At the rigid-ion Morse (force field) level, antiferrodistortive strontium titanate (ε_[001] = -1%, uniaxial) (remark: doubtful) shows a strain-induced change in total energy of 0.679 meV atom⁻¹ and a uniaxial stress (+ tensile, − compressive) of -1.811 GPa.
At the DFT-PBE level, Pb₆O (P3̄1c) ((0001) biaxial strain, ε = -3%) (remark: doubtful) shows a strain-induced change in total energy of 6.351 meV atom⁻¹.
According to PET-OMat-S (machine-learned potential), YBa2Cu3O7 (Pmmm) (+1.5% shear strain between [010] and [100]) has a strain-induced change in total energy of 0.814 meV atom⁻¹ and a τ of 1.258 GPa.
At the SevenNet-l3i5 (machine-learned potential) level, A-type praseodymium(III) oxide (P3̄m1) (ε_[11̄00] = -4.5%, uniaxial) shows a strain-induced change in total energy of 8.978 meV atom⁻¹ and a uniaxial stress (+ tensile, − compressive) of -4.290 GPa.
At the PBE+D3(BJ) level, titanium disulfide (P3̄m1) ((0001) biaxial strain, ε∥ = +3%, ε⊥ = 0) shows a strain-induced change in total energy of 15.63 meV atom⁻¹ and a mean biaxial stress (tension positive) of 4.746 GPa.
According to PET-OMat-S (machine-learned potential), Y2Ru2GeSi (Pmn21) (+1.5% uniaxial strain along [100], other dimensions held) has a strain-induced change in total energy of 2.428 meV atom⁻¹ and a uniaxial stress (+ tensile, − compressive) of 2.747 GPa.
According to CHGNet 0.3.0 (machine-learned potential), a two-dimensional structure of SnHfS₂Se₂ (+1.5% equibiaxial in-plane strain) has a strain-induced change in total energy of 1.814 meV atom⁻¹ and an average in-plane stress (tensile positive) of 0.466 N/m.
At the DFT (r2SCAN) level, CuNi (I4₁/amd) ((001) biaxial strain, ε = +2.25%) (remark: doubtful: it includes the strain energy of another functional's geometry) shows a strain-induced change in total energy of 9.737 meV atom⁻¹.
At the MACE-MPA-0+D3(BJ) (machine-learned potential) level, ordered InSe₀.₇₅S₀.₂₅ (P3m1) (ε_[11̄00] = -0.5%, uniaxial) shows a strain-induced change in total energy of 0.136 meV atom⁻¹ and a uniaxial stress (+ tensile, − compressive) of -0.295 GPa.
At the DFT-PBE level, Mg4HfSiO8 (C2/m) (+2% uniaxial strain along [010]) shows a strain-induced change in total energy of 2.114 meV atom⁻¹ and a uniaxial stress (+ tensile, − compressive) of 3.244 GPa.
At the PET-OMat-S (machine-learned potential) level, CdAg₂ (Immm) ((001) biaxial strain, ε = -1.2%) shows a strain-induced change in total energy of 1.924 meV atom⁻¹ and a mean biaxial stress (tension positive) of -1.382 GPa.
According to LAK, cubic cesium lead bromide (Pm3̄m) ([110]–[001] shear strain: +5.4%) has a strain-induced change in total energy of 1.592 meV atom⁻¹ and a τ of 0.219 GPa.
At the optB88-vdW level, ordered HgSe₀.₈Te₀.₂ (I4̄m2) (ε_[100] = +1.5%, uniaxial) shows a strain-induced change in total energy of 0.683 meV atom⁻¹ and a uniaxial stress (+ tensile, − compressive) of 0.458 GPa.
At the DFT-PBEsol level, Mg3Sb2 (P-3m1) (+0.5% biaxial strain in the (11-20) plane) shows a strain-induced change in total energy of 0.315 meV atom⁻¹ and a mean biaxial stress (tension positive) of 0.392 GPa.
According to PET-OMat-S (machine-learned potential), Nb₂TiCN₂ (I4mm) (ε_[001] = -0.8%, uniaxial) has a strain-induced change in total energy of 1.026 meV atom⁻¹ and a uniaxial stress (+ tensile, − compressive) of -3.839 GPa.
At the PBE+D3(BJ) level, aluminum arsenide (ε_[001] = +4.5%, uniaxial) shows a strain-induced change in total energy of 10.83 meV atom⁻¹ and a uniaxial stress (+ tensile, − compressive) of 3.574 GPa.